Computed values

| Compound | Symmetry | Case | Functional | Remark | Result |
|---|---|---|---|---|---|
| Al2AsSb | P-4m2 | (100) surface, 19.1 Å film | HSEsol | - | theoretical lowest direct bandgap 1.759 eV |
| trigonal TiSn2Se6 | P-3m1 | arsenic dopant on a selenium site (site 3 of 3), 1 in 24 | HSE06 | - | theoretical largest gap near E_F 0.310 eV; theoretical gap between the highest occupied and lowest unoccupied levels 0.000 eV |
| monoclinic Hg2Zn4S5Se | Cm | neutral mercury vacancy (next to 3 S and 1 Se), 36-atom cell | PBEsol | - | mean outward relaxation of the nearest neighbours around the defect -0.294 Å; maximum host-atom displacement 0.329 Å |
| hexagonal NbW2CN2 | P-6m2 | neutral tungsten vacancy, 24-atom cell | PBE | - | D(E) averaged from about 0.4 eV below to about 0.4 eV above E_F 0.236 states/eV per atom |
| monoclinic Cd3HgZn2S6 | Cm | magnesium dopant on a cadmium site (site 2 of 3), 1 in 9 | PBE | - | energy of substitution -1.62 eV |
| orthorhombic CoNi2Cu | Pmm2 | - | PBEsol | - | mean atomic volume 10.6 Å³/atom |
| orthorhombic Ge2N2O (010) | Cmc21 | 11.7 Å film | SevenNet-0 (machine-learned potential) | - | γ_surf 1.45 J/m^2 |
| hexagonal WMoS2Se2 | P-6m2 | neutral antisite sulfur on the molybdenum sublattice, 24-atom cell, from the pure elements | PBE | doubtful: it includes the strain energy of another functional's geometry | formation enthalpy 5.40 eV |